First-principles data

Formula	Case	Theory	Remark	Electronic energy of the fourth transition state relative to the separated reactants (2 H transfers) [kJ/mol]	ΔE(INT4, adduct) vs. separated reactants [kJ/mol]	TS5 electronic energy for the Si–N scission step referenced to the reactants at infinite separation [kJ/mol]	Electronic energy of the post-reaction complex with respect to the separated reactants [kJ/mol]
cleavage of the Si-N bond in Si(NH$_{2}$)$_{2}$(OH)-NHSiH$_{3}$ (Si3N4 cluster model) by aqueous HF in the presence of HCl	reactants plus 3 explicit H2O, preformed etchant complex conc. 1 M, associative mechanism	ωB97M-V/SMD//B3LYP-D4	this method missed its lab check	-154.1	-231.8	-195.2	-226.7